DFT results

formula, space group, system, theory, remark, result
Y₆AuSe₅, "C2/m, no. 12", "(010) surface plane, film thickness 12.1 Å", DFT-PBEsol, -, electronic DOS in a window of about ±0.2 eV centered on the Fermi energy 0.492 states/eV per atom
IrIn, "C2/m, no. 12", -, DFT-r2SCAN, -, electronic DOS in a window of about ±0.2 eV centered on the Fermi energy 0.565 states/eV per atom
HfZrB₄, "P6/mmm, no. 191", "(11-20) surface plane, film thickness 7.9 Å", optB88-vdW, -, electronic DOS in a window of about ±0.2 eV centered on the Fermi energy 0.450 states/eV per atom
TiTaMoAl, "P4mm, no. 99", -, r2SCAN+SOC, -, electronic DOS in a window of about ±0.2 eV centered on the Fermi energy 0.494 states/eV per atom; average Fermi velocity 3.091 10⁵ m/s
ScCo₄Sn₂Ge₄, "I-42m, no. 121", "(100) surface plane, film thickness 9.7 Å", DFT-PBEsol, -, electronic DOS in a window of about ±0.2 eV centered on the Fermi energy 0.663 states/eV per atom
LaVN₂, "P3₁21, no. 152", "(10-10) surface plane, film thickness 16.0 Å", HSE12s, -, electronic DOS in a window of about ±0.2 eV centered on the Fermi energy 0.223 states/eV per atom; electron spin polarization in an energy window around E_F 3.55 %; max. atomic spin moment m_s 1.322 μB
Ni5Ge, Cmmm, "(010) surface, 20.7 Å film", DFT-PBEsol, -, electronic DOS in a window of about ±0.2 eV centered on the Fermi energy 1.240 states/eV per atom; electron spin polarization in an energy window around E_F -33.69 %; max. atomic spin moment m_s 0.268 μB
AuGa, "P6₃/mmc, no. 194", -, DFT-r2SCAN, -, electronic DOS in a window of about ±0.2 eV centered on the Fermi energy 0.320 states/eV per atom; average Fermi velocity 11.10 10⁵ m/s
La3Zn2Al, P4/mmm, "(110) surface, 13.0 Å film", BEEF-vdW, -, electronic DOS in a window of about ±0.2 eV centered on the Fermi energy 0.950 states/eV per atom
TiTa₂Ge₂, "P4/mbm, no. 127", "(100) surface plane, film thickness 6.7 Å", DFT-HSE06, -, electronic DOS in a window of about ±0.2 eV centered on the Fermi energy 0.671 states/eV per atom
TiNbPdZn, "P4mm, no. 99", "(110) surface plane, film thickness 4.0 Å", DFT-HSE06, doubtful, electronic DOS in a window of about ±0.2 eV centered on the Fermi energy 0.656 states/eV per atom
SrCoZnP, "P4/nmm, no. 129", "(101) surface plane, film thickness 3.5 Å", HSEsol, doubtful, electronic DOS in a window of about ±0.2 eV centered on the Fermi energy 0.322 states/eV per atom
Ru₄FeIr₄, "I4/mmm, no. 139", -, DFT-PBEsol, -, electronic DOS in a window of about ±0.2 eV centered on the Fermi energy 0.934 states/eV per atom; electron spin polarization in an energy window around E_F -10.54 %; G_H 218.8 GPa; E_Hill 539.4 GPa; C11 669.7 GPa; C12 125.0 GPa
HfPt₂Au, -, "slab model of the (110) surface, ≈12 Å thick, Au → Pd substitution at the outermost Au sites", DFT-r2SCAN, -, electronic DOS in a window of about ±0.2 eV centered on the Fermi energy 0.305 states/eV per atom
Hf5Fe4Cu, P4/mmm, "(101) surface, 9.1 Å film", HISS, -, electronic DOS in a window of about ±0.2 eV centered on the Fermi energy 0.411 states/eV per atom
Mo₂CoNiSi₂, "R3m, no. 160", -, HSE12s, -, electronic DOS in a window of about ±0.2 eV centered on the Fermi energy 0.602 states/eV per atom
Ti₇Nb₃, "C2/m, no. 12", -, DFT-r2SCAN, -, electronic DOS in a window of about ±0.2 eV centered on the Fermi energy 1.484 states/eV per atom
TiW₂Mn, "P4/nmm, no. 129", -, vdW-DF-C09, -, electronic DOS in a window of about ±0.2 eV centered on the Fermi energy 0.564 states/eV per atom
AgAl₅, "P-3m1, no. 164", "(10-10) surface plane, film thickness 5.0 Å", DFT (LDA), -, electronic DOS in a window of about ±0.2 eV centered on the Fermi energy 0.449 states/eV per atom
V₅Cr₃, -, "slab model of the (110) surface, ≈8 Å thick, Cr → Ti substitution at the outermost Cr sites", DFT-PBEsol, doubtful, electronic DOS in a window of about ±0.2 eV centered on the Fermi energy 1.363 states/eV per atom
Sn₃AsTe₂, "C2/m, no. 12", -, DFT-HSE06, -, electronic DOS in a window of about ±0.2 eV centered on the Fermi energy 0.417 states/eV per atom
Zr₈N₂O, "C2/m, no. 12", "(010) surface plane, film thickness 7.6 Å", HSE12s, -, electronic DOS in a window of about ±0.2 eV centered on the Fermi energy 0.551 states/eV per atom
TiSbSe₄, "C2/m, no. 12", "nanosheet, 2 monolayers", r2SCAN+rVV10, -, electronic DOS in a window of about ±0.2 eV centered on the Fermi energy 0.349 states/eV per atom
WPt₅, "R32, no. 155", "(10-10) surface plane, film thickness 5.5 Å", DFT (LDA), -, electronic DOS in a window of about ±0.2 eV centered on the Fermi energy 0.881 states/eV per atom
Nb₆WRh, "I4/mmm, no. 139", "(100) surface plane, film thickness 9.1 Å", rev-vdW-DF2, -, electronic DOS in a window of about ±0.2 eV centered on the Fermi energy 0.998 states/eV per atom
CaMg₃Zn, "P2₁/m, no. 11", "(010) surface plane, film thickness 4.3 Å", BEEF-vdW, doubtful, electronic DOS in a window of about ±0.2 eV centered on the Fermi energy 0.749 states/eV per atom
Zr₃RhNi₂Ga₃, "P-62m, no. 189", "(10-10) surface plane, film thickness 6.0 Å", DFT-PBEsol, -, electronic DOS in a window of about ±0.2 eV centered on the Fermi energy 1.330 states/eV per atom
Y₃RhPd₂InSn₂, "Amm2, no. 38", "(110) surface plane, film thickness 7.1 Å", AM05, -, electronic DOS in a window of about ±0.2 eV centered on the Fermi energy 0.543 states/eV per atom
SrCa₂Au, "P4mm, no. 99", "(110) surface plane, film thickness 8.0 Å", DFT-HSE06, -, electronic DOS in a window of about ±0.2 eV centered on the Fermi energy 0.737 states/eV per atom
BaSrMgPd, R3m, "(11-20) surface, 9.1 Å film", DFT-PBEsol, -, electronic DOS in a window of about ±0.2 eV centered on the Fermi energy 0.674 states/eV per atom
MgSc₂Pd₄Sn, "R-3m, no. 166", "(11-20) surface plane, film thickness 9.1 Å", vdW-DF2, -, electronic DOS in a window of about ±0.2 eV centered on the Fermi energy 0.547 states/eV per atom
Ti₆CBi₂, "I4/mmm, no. 139", "(101) surface plane, film thickness 19.4 Å", DFT-r2SCAN, "doubtful: the average over energy may be far from the value at the Fermi level itself, and can even change the other way", electronic DOS in a window of about ±0.2 eV centered on the Fermi energy 0.939 states/eV per atom